Calculated properties

Task: estimate the hybrid DFT (HSE06) result for MgPb2Zn2S5 [R3m, No. 160].
Answer: V/N 20.4 Å3/atom

Q: What does DFT-PBEsol give for YPdZn [Cmcm, No. 63]?
A: The electronic density of states near the Fermi level (within about 0.2 eV) is 0.554 states/eV per atom, the modulus of rigidity (Hill average) is 40.05 GPa, the modulus of elasticity (Hill average) is 106.3 GPa, the direction-averaged Drude plasma frequency is 4.663 eV, the ρ0λ averaged over transport directions is 13.85 10⁻¹⁶ Ω m² and the Poisson's ratio νH in the Hill approximation is 0.327.

Task: estimate the DFT (r2SCAN) result for Ta2W2Nb [C2/m, No. 12].
Answer: calculated Eg 0.00 eV

Task: estimate the PET-MAD-S 1.6 (machine-learned potential) result for Lu2ScInN4 [P4/mmm, No. 123] (remark: without LO-TO splitting).
Answer: highest optical phonon frequency at Γ 508 cm⁻¹

Q: What does hybrid DFT (HSE06) give for GdGa3O6 [R3, No. 146] (remark: without LO-TO splitting)?
A: The highest optical phonon frequency at Γ is 699 cm⁻¹.

Q: What does MACE-MPA-0 (machine-learned potential) give for LaZnAl2Si [I4mm, No. 107]?
A: The B0 is 85 GPa.

Task: estimate the DFT (r2SCAN) result for Ga2Al3As4Sb [R3m].
Answer: calculated minimum vertical band gap 0.622 eV

Task: estimate the r2SCAN+D4 result for LuAgCuZn3 [Amm2, No. 38].
Answer: V/N 16.2 Å3/atom

Q: What does DFT (r2SCAN) give for WRh2Al3 [P4/mmm, No. 123]?
A: The V/N is 13.9 Å3/atom.

Task: estimate the PET-OMat-S (machine-learned potential) result for Ca4SnN4 [P-1, No. 2].
Answer: V/N 17.0 Å3/atom

Task: estimate the hybrid DFT (HSE06) result for YAu2Zn3 [P6/mmm, No. 191].
Answer: formation energy per atom -0.54 eV per atom

Q: What does MACE-MPA-0 (machine-learned potential) give for VFe2ZnN [P4/mmm, No. 123] (remark: not the ground state)?
A: The formation energy per atom is -0.29 eV per atom.